Compound; Space group; Theory; Result
CuFeBr2Cl2; P1, no. 1; r2SCAN+U+rVV10; mean spins with what they induce (Fe) 5 μB
Sr6TiIr2O12; C2/m, no. 12; DFT (r2SCAN); states at the Fermi level 0.12 per eV per atom
YPd3Ge2; P63/mmc, no. 194; DFT (r2SCAN); resistivity times mean free path along worst axis 32.9 ×10⁻¹⁶ Ω m²
GaCr5S8; Cm, no. 8; DFT (r2SCAN); band centre from the valence band top (filled shells, S 3p) -3.09 eV